{"compound": "Mo5Si3", "space_group": "#140", "system": "0.2 at% Si above stoichiometry", "method": "PBEsol + dilute-defect thermodynamics", "remark": "the same calculation in r2SCAN missed its lab check on diffusion in compounds; a lower path may exist", "total effective activation energy along c for diffusion by vacancy pairs (divacancies) at 300 °C, formation plus migration [eV]": 5.13}
{"compound": "TaAl3", "space_group": "#139", "system": "off-stoichiometric, +0.2 at.% Al, Strukturbericht D0_22", "method": "PBEsol + dilute-defect thermodynamics", "remark": "the same calculation in r2SCAN missed its lab check on diffusion in compounds; a lower path may exist", "total effective activation energy along c for diffusion by vacancy pairs (divacancies) at 300 °C, formation plus migration [eV]": 5.35}